1. Ti atom inserted into amorphous Si4O5N2, charge +2, Fermi level at mid-gap, mean over cells' lowest sites: PBEsol on r²SCAN geometries (remark: not checked against measurements; a learned potential made the glass; charge or spin leaves the guest in some cells; an electronic state is unsure) solution energy with bulk titanium as the reference state 2.06 eV, solution energy relative to an isolated Ti atom -3.77 eV
2. otherwise clean, 2×1-reconstructed silicon(001), reaction CH3* + H* → CH4(g) (recombinative desorption) at facing atoms of two dimer rows (Si-CH3 and Ge-H), 2.36 nm² cell: r²SCAN+rVV10 (remark: not checked against measurements; a bare dimer is flat rather than buckled in some state; a structure isn't fully relaxed; includes a rearrangement after desorption) energy of desorption of the volatile reaction product -0.34 eV
3. 4H-SiC [P63mc], Mg on Si's site next to interstitial F, 4H polytype, charge +1, C1 but nearly Cs symmetry, atom: the defect's Mg, with 1 F, 4 C and 3 Si as neighbours: DFT (r2SCAN) (remark: the ground state's spin is unsure) Einstein wavenumber ν̃_E in the stiffest direction with the remaining atoms held fixed 529 1/cm, Einstein wavenumber along the intermediate principal axis (all other atoms fixed) 408 1/cm, Einstein wavenumber along the softest principal axis (all other atoms fixed) 351 1/cm
4. F/Si(100) at a coverage of 13.5 atoms/nm² (starting from the clean p(2×2) buckled-dimer surface), one impact of a neutral 50 eV Ar atom, incident along the normal, aimed at a point 0.1 Å from the middle of the widest gap between the top atoms, on a line that passes 1.44 Å from F 0.5 Å below the top and 0.89 Å from Si 3.5 Å below the top, slab at 0 K, at the moment of the greatest force on the projectile: DFT (r2SCAN) (remark: not checked against measurements; one trajectory, not a mean) potential energy referenced to the undisturbed surface and a distant projectile 24.05 eV
5. Ga-Zn-O in the amorphous phase (Ga:Zn at. ratio 1:2), Ga atom (with a share of the trapped electrons; neighbours O at 1.89, 1.90 and 1.95 Å; nearest metal Zn at 2.34 Å; 1.94 Å from the defect) at an O vacancy (charge 0; the missing O was bonded to 2 Ga and 1 Zn; nearest metals Zn at 1.5 Å, Ga at 1.9 Å, Ga at 2.4 Å, Ga at 2.9 Å and Zn at 3.2 Å): r²SCAN ΔSCF (remark: not checked against measurements; a learned potential made the glass; includes a lasting rearrangement of the glass) gallium 2p core-level binding energy minus its mean value in the film without defects -0.97 eV
6. near-interface oxygen vacancy in the a-Al2O3/SnO(001) stack, 3.8 Å into the amorphous Al2O3 from interface 2, at a site bonded to 3 Al: HSE06+D3(BJ) (remark: one site in one model; this method missed its lab check) isotropic part of the 27Al hyperfine tensor at the atom with the largest spin, charge state +1 686.1 MHz
7. amorphous In-Ga-Zn-O (In:Ga:Zn = 1:1:2), 11 O atoms (those within 4 Å of the defect) at interstitial H (charge -1; as H on metal; nearest metals Ga at 1.7 Å, Zn at 1.8 Å, Zn at 2.3 Å, Ga at 2.4 Å and Ga at 3.5 Å): DFT (r2SCAN) (remark: not checked against measurements; a learned potential made the glass; usually not the lowest form at this charge; without the cell's charged background, about 0.2 eV higher per unit of positive charge) mean O 1s ΔBE (initial state, same atoms, defective minus defect-free) -0.19 eV
8. protonolysis reaction SiCl(CH3)2(NH2)(g) + NH3(g) → SiCl(CH3)(NH2)2(g) + CH4(g): CCSD(T)//ωB97X-D3(BJ) ΔH_rxn at 298 K -65.2 kJ mol⁻¹
9. clean (0001) surface of β-Si3N4, Al atom (in C4H10AlO; bonded to O and C, and to 3 N of the surface) of the adsorbed product of the step AlMe2(OiPr) → AlMe(OiPr)* + Me*, coverage 0.67 per nm²: PBEsol ΔSCF on r²SCAN+rVV10 geometries (remark: not checked against measurements; the surface is metastable, as it has a lower form; the product may have lower forms) Al 2p3/2 core-level shift relative to Al bonded to O and 2 C in gas-phase AlMe2(OiPr) 0.35 eV
10. BN [F-43m], interstitial H, net spin 0 μB at charge +1 and 1 μB at charge 0: DD-r²SCAN (remark: from an extrapolated curve; such barriers missed their lab check, and real ones can be far lower) classical electron capture barrier at charge +1 from the configuration coordinate diagram 0.91 eV
11. self-trapped holes (a peroxide at charge +2) in amorphous Ga-Zn oxide (Ga:Zn = 2:1), on atoms within a few Å of an O site at the top of the valence band, originally bonded to Ga at 1.82 Å, Zn at 1.85 Å, Zn at 1.91 Å: HSE06 (relaxed in HSE06) (remark: a learned potential made the glass; not checked against measurements, and a related check on crystals missed; one site in one model) (2+/0) thermodynamic transition level below the conduction band edge 2.37 eV, (2+/+) thermodynamic transition level below the conduction band edge 2.02 eV, (+/0) thermodynamic transition level below the conduction band edge 2.73 eV, (2+/0) thermodynamic transition level above the valence band edge 0.86 eV, (2+/+) thermodynamic transition level above the valence band edge 1.22 eV, (+/0) thermodynamic transition level above the valence band edge 0.50 eV
12. rutile SnO2 [P42/mnm], Mn on Sn's site, neutral, 3 unpaired electrons, 1e20 defects/cm³, averaged over directions: r²SCAN + T-matrix and Boltzmann transport (remark: this method missed its lab check; leaves out scattering by the defect's spin or reorientation) phononic thermal conductivity kph at 200 K 64.4 W/(m K), phononic thermal conductivity kph at 400 K 29.8 W/(m K), phononic thermal conductivity kph at 600 K 19.4 W/(m K)